Ag, Ag-vacancy-assisted migration of Ag-site In | DFT (r2SCAN) | migration barrier (in all three dimensions): 0.64 eV | top of the highest hop in which the guest moves: 0.43 eV | activation energy of diffusion: 1.37 eV | vacancy formation energy: 0.86 eV | solute-vacancy binding energy (positive if they attract): 0.13 eV [experiment: Ag (Fm-3m): activation energy of diffusion 40.63 kcal/mol (for In, dilute impurity, radioactive tracer)]
SeZn, Se-vacancy-assisted migration of Se-site Cl, singly positive | RPA+ on r2SCAN's orbitals (remark: this method missed its lab check) | migration barrier (in all three dimensions): 2.40 eV
scheelite-type O4SrW, Sr hopping between interstitial positions, ion charge: 2, path: the easiest | HSE06 on a learned potential's paths | migration barrier: 0.43 eV
tetragonal O3SrTi, Cu hopping between interstitial positions, singly positive | DFT (r2SCAN) | migration barrier (in all three dimensions): 1.15 eV
GaN, Li hopping between interstitial positions, singly positive | DFT (r2SCAN) (remark: this method missed its lab check) | migration barrier (along [0 0 1]): 1.18 eV
MgO, O-vacancy-assisted migration of O-site S, net charge 0 | DFT (r2SCAN) | migration barrier (in all three dimensions): 4.96 eV | top of the highest hop in which the guest moves: 4.96 eV
θ-Al2O3, Al-vacancy-assisted migration of Al-site Sc, triply negative | hybrid DFT (HSE06) | migration barrier (along [0 1 0]): 2.53 eV | top of the highest hop in which the guest moves: 1.83 eV
AsGa, Ga-vacancy-assisted migration of Ga-site Mg, net charge -4 | RPA+ on r2SCAN's orbitals (remark: The guest and the vacancy have formal charges of one sign, so they may repel, and be kept together only by the definition; In r2SCAN a form with the empty site further from the guest, or the host further rearranged, lies up to 0.2 eV below the lowest compact form; The r2SCAN search in 216 sites also met a path whose top is at only about 1.8 eV; this method missed its lab check) | migration barrier (in all three dimensions): 2.08 eV